| Crystal | Symmetry | Case | Method | Remark | Surface energy [J/m²] |
|---|---|---|---|---|---|
| NbCrTe5 | P2_1/m | (010) surface, 7.6 Å thick film | PET-OMat-S (machine-learned potential) | - | 0.52 |
| BaPdZn2 | Cmcm | (001) surface, 7.6 Å thick film | r2SCAN | - | 0.73 |
| HfZn8 | I4/mmm | (110) surface, 11.7 Å thick film | HSE06 | doubtful: it includes the strain energy of another functional's geometry | 0.97 |
| SrPtGe | P2_13 | (001) surface, 13.2 Å thick film | r2SCAN | - | 1.10 |
| CrCo2Ge Heusler alloy | - | (110) surface, 4.0 Å thick film | BEEF-vdW | doubtful: it includes the strain energy of another functional's geometry | 1.91 |
| Ta3MoSi2 | Fmm2 | (110) surface, 8.7 Å film | LDA | doubtful: it includes the strain energy of another functional's geometry | 2.83 |
| YSeO3F | P21/c | (001) surface, 7.0 Å film | LDA | doubtful: it includes the strain energy of another functional's geometry | 0.80 |
| LaAu2Ag2 | I4/mmm | (100) surface, 4.0 Å thick film | HSE06 | doubtful: it includes the strain energy of another functional's geometry | 0.98 |
| ScSe | P63/mmc | (11-20) surface, 7.5 Å film | vdW-DF-cx | - | 1.14 |
| Mn3Ga4 | R-3m | (10-11) surface, 3.5 Å thick film | PBEsol | - | 1.59 |
| SrTiN2 | P4/nmm | (100) surface, 5.8 Å film | SevenNet-0 (machine-learned potential) | - | 1.06 |
| NaNiO2 | P2_1/c | (010) surface, 6.0 Å thick film | HSE06 | doubtful: it includes the strain energy of another functional's geometry | 1.19 |